Calculated properties

crystal  symmetry  system  functional  cell volume per atom [A^3/atom]
C6H18Cr2N12  R-3  +1.6% uniaxial strain along [1-100]  rVV10  10
tetragonal MoBO4  I-4  -  PBEsol  14
CsIn$_{5}$S$_{8}$  C2/m, no. 12  -  MACE-MPA-0 (machine-learned potential)  25
CuAgGa$_{2}$Se$_{4}$  C2, no. 5  -  PBEsol  23